First-principles data

[Eliashberg theory (on r²SCAN's linear response, with PBEsol's spin-orbit correction)] tetragonal TaNb5InSb in P4mm, #99: ξ0 (clean limit) = 256 nm, λep⟨(ħω)²⟩ in r²SCAN, including any correction for spin–orbit coupling = 162 meV², Allen-Dynes logarithmic average frequency ωln (r2SCAN, any SOC correction included) = 15.7 meV
[a model fitted to full electron-phonon transport (PBEsol, on bands fitted to HSE06's)] alpha-AgAlO2, carriers: holes (remark: not converged): optimal orientation-averaged p-type S²σ from a model fitted to full e-ph matrix elements = 60 μW/(cm K²)